Compound, Space group, Case, Method, Result
AuCoC2Se2, "Pc, #7", (001)-plane biaxial strain: -1%, DFT-PBE, unit-cell edge length a 5.370 angstrom; length of lattice vector b 5.570 angstrom; cell parameter along the c axis 5.437 angstrom; density 8.944 g/cm^3; average nearest-neighbor distance ⟨d_NN⟩ 1.994 angstrom; shortest C–X distance (X in the first shell) 1.937 angstrom
TiNbO4, P-4m2, at 3 GPa, DFT-PBEsol, unit-cell edge length a 3.436 angstrom; cell parameter along the c axis 5.024 angstrom; density 5.734 g/cm^3; average nearest-neighbor distance ⟨d_NN⟩ 1.959 angstrom; shortest Ti–X distance (X in the first shell) 1.958 angstrom; maximum distance from Ti to its first-shell neighbors 1.958 angstrom